DFT results

With HSE06, we obtain for Ta5W [P-3m1] a heat of formation of 0.0 eV per atom.